With optB86b-vdW, we obtain for intermetallic RuNiCu (space group Imm2, #44) (remark: doubtful: it includes the strain energy of another functional's geometry) a formation energy per atom of 0.2 eV atom⁻¹. Calculations on intermetallic RhInBi (space group F-43m, #216) with r2SCAN+SOC yield a formation energy per atom of -0.2 eV atom⁻¹. Calculations on lithium gallate (LiGaO2) (space group I-42d, #122) with DFT-PBEsol yield a formation energy per atom of -2.1 eV atom⁻¹. With DFT (LDA), we obtain for HfTi2C3 (hafnium titanium carbide) (space group I4/mmm, #139) (remark: doubtful: it includes the strain energy of another functional's geometry) a formation energy per atom of -1.0 eV atom⁻¹. With PBEsol+D3, we obtain for Se2TeZn3 (space group I212121, #24) a formation energy per atom of -0.4 eV atom⁻¹. With DFT-r2SCAN, we obtain for Pt5Cu4 (space group I4/mmm) a formation energy per atom of -0.1 eV atom⁻¹. Calculations on intermetallic Cu3Ru3NbIr (space group P3m1, #156) with DFT-PBEsol yield a formation energy per atom of 0.0 eV atom⁻¹. Calculations on intermetallic Sr2ZnAl3 (space group Cm, #8) with OFR2 (remark: doubtful: it includes the strain energy of another functional's geometry) yield a formation energy per atom of -0.3 eV atom⁻¹. With DFT-r2SCAN, we obtain for Pb4Sn2S2Te3Se (space group Amm2) a formation energy per atom of -0.4 eV atom⁻¹. Calculations on BHf4N4Zr (space group I4/m, #87) with DFT-r2SCAN yield a formation energy per atom of -1.8 eV atom⁻¹. With PET-OMat-S (machine-learned potential), we obtain for ordered Cs0.5Rb0.5Na2Ag3P2 (space group P2/m, #10) a formation energy per atom of -0.3 eV atom⁻¹. With HSE06+D3(BJ), we obtain for a 2D slab of ruthenium monosulfide (RuS) (space group P4/nmm, #129) (1L nanosheet) (remark: doubtful: it includes the strain energy of another functional's geometry) a formation energy per atom of -0.3 eV atom⁻¹. With DFT-PBEsol, we obtain for CsAgCdTe2 (cesium silver cadmium telluride) (space group I-4m2, #119) a formation energy per atom of -0.6 eV atom⁻¹. With PET-OMAD-S (machine-learned potential), we obtain for CGeSi5Sn (space group P222, #16) a formation energy per atom of 0.3 eV atom⁻¹. Calculations on intermetallic Ni3Sn (space group Pmmn, #59) with MACE-MPA-0 (machine-learned potential) yield a formation energy per atom of -0.2 eV atom⁻¹. In the lab, Ni3Sn (LT, P63/mmc) shows a formation enthalpy of -99.6 kJ/mol (298 K, nominal composition Ni0.74Sn0.26, tin solution calorimetry). With DFT (LDA), we obtain for CaGeIr2Si (space group P4/nmm, #129) (remark: doubtful: it includes the strain energy of another functional's geometry) a formation energy per atom of -0.8 eV atom⁻¹. Calculations on Mn2Fe4Ga2C (space group P4/mmm) with N12 (remark: doubtful: it includes the strain energy of another functional's geometry) yield a formation energy per atom of -0.2 eV atom⁻¹. Calculations on W3SeO12 (space group C2) with DFT-r2SCAN yield a formation energy per atom of -1.7 eV atom⁻¹. Calculations on Sr2CuS2O (space group Immm) with DFT-PBEsol yield a formation energy per atom of -1.7 eV atom⁻¹. With LAK, we obtain for barium azide (BaN6) (space group P21/m, #11) (remark: doubtful: it includes the strain energy of another functional's geometry) a formation energy per atom of -0.3 eV atom⁻¹. In the lab, it shows a formation enthalpy of -22.3 kJ/mol, or -0.033 eV/atom (298.15 K). With GAM, we obtain for Ag12SnSb3 (space group Fmm2) (remark: doubtful: it includes the strain energy of another functional's geometry) a formation energy per atom of 0.0 eV atom⁻¹. With r2SCAN+rVV10, we obtain for Ti2Co3NiGe4 (space group C222) a formation energy per atom of -0.3 eV atom⁻¹. Calculations on Ti2PtAl3 (space group Cmmm) with r2SCAN+SOC (remark: doubtful: it includes the strain energy of another functional's geometry) yield a formation energy per atom of -0.7 eV atom⁻¹. With DFT-PBEsol, we obtain for CmCd3O4 (space group Pm-3m, #221) a formation energy per atom of -1.5 eV atom⁻¹. With DFT-PBEsol, we obtain for SnHgS2 (space group P-1) a formation energy per atom of -0.3 eV atom⁻¹. With DFT-PBEsol, we obtain for GeSe3Sr (space group C2/m, #12) a formation energy per atom of -0.9 eV atom⁻¹. Calculations on B2BaGa2O7 (space group R32, #155) with DFT-r2SCAN yield a formation energy per atom of -2.5 eV atom⁻¹. With PET-OMat-S+D3(BJ) (machine-learned potential), we obtain for zinc selenide (ZnSe) (space group Pmmn, #59) a formation energy per atom of -0.5 eV atom⁻¹. Measurements on ZnSe (stilleite, F-43m) find a formation enthalpy of -163 kJ/mol. Calculations on CsKTe3 (cesium potassium telluride) (space group Cmc21, #36) with DFT-HSE06 yield a formation energy per atom of -0.8 eV atom⁻¹. With r2SCAN+D3(BJ)-ATM+SOC, we obtain for intermetallic CaMgAg2Au3 (space group C2, #5) a formation energy per atom of -0.5 eV atom⁻¹. With optB88-vdW, we obtain for InAlS2 (space group C2) (remark: doubtful: it includes the strain energy of another functional's geometry) a formation energy per atom of -1.0 eV atom⁻¹. With SevenNet-l3i5 (machine-learned potential), we obtain for HfS3Se3Zr2 (space group Cm, #8) (remark: doubtful: it includes the strain energy of another functional's geometry) a formation energy per atom of -1.4 eV atom⁻¹.